Q: What does HSE06 give for CaSc2Ni3 (P4/mmm) (remark: without LO-TO splitting)?
A: The highest phonon wavenumber at q = 0 (without LO–TO splitting) is 248 cm⁻¹.

Task: estimate the r2SCAN result for Sr3CoO6 (C2/m) (using the Ba3CoO6 cell parameters).
Answer: nearest-neighbor distance averaged over all atoms 2.061 Å and average distance from the Sr site to its first coordination shell 2.804 Å

Task: estimate the PBEsol result for ordered Hg0.8Zn0.2S (I-4m2).
Answer: K0 63 GPa

Q: What does HISS+SOC give for Ta3Nb4 (I4/mmm) (biaxially strained by -1.6% in the (001) plane)?
A: The electronic density of states near the Fermi level (within about 0.2 eV) is 1.115 states/eV per atom, the E_strained − E_unstrained is 6.658 meV/atom and the mean biaxial stress (tension positive) is -3.740 GPa.